Calculated properties

Ca3WO6 (space group R-3), -2% biaxial strain in the (0001) plane
functional: DFT-r2SCAN
lattice strain Δd/d0 of the (0001) planes: 2.137 %

Li8GeO6 (space group R-3), +0.8% biaxial strain in the (0001) plane
functional: DFT-PBEsol
lattice strain Δd/d0 of the (0001) planes: -0.481 %